DFT results

ordered Zr₀.₂₅Ti₀.₇₅Se₂ (space group P2/m) by r2SCAN+D3(BJ) → volume 22.7 Å³/atom
ZnCd5Se3S3 (space group Pm) by DFT-PBEsol → mean electron effective mass 0.08 m_e
ordered Cd₀.₁₂₅Hg₀.₃₇₅Mg₀.₅S₀.₂₅Se₀.₇₅ (space group Cm) by DFT (r2SCAN) → formation energy -0.92 eV/atom
(0 1 0) ordered Sc₀.₂In₀.₈N surface (space group Cm), slab thickness = 5.3 Å by hybrid DFT (HSE06) → mean distance to the nearest neighbour 2.058 Å, distance between the film's outermost nuclei 3.644 Å, shortest distance between two atoms 1.981 Å
namansilite (NaMnSi₂O₆), neutral Na vacancy (V_Na), 40-atom cell, μ_i = μ_i(pure element) by r2SCAN+rVV10 → formation energy 3.73 eV
CrGaSe₃ (space group P2₁/m) by r2SCAN+rVV10 (remark: doubtful) → mean electron effective mass 1.76 m_e
TiV₃ (space group Fm3̄m), neutral Ti vacancy (Vac_Ti), cell size N_atoms = 32 by DFT (r2SCAN) → mean outward shift of the defect site's first shell of neighbours -0.268 Å, largest shift of a host atom 0.268 Å
YP₅ (space group P2₁/m) by DFT (r2SCAN) → shortest distance between two atoms 2.160 Å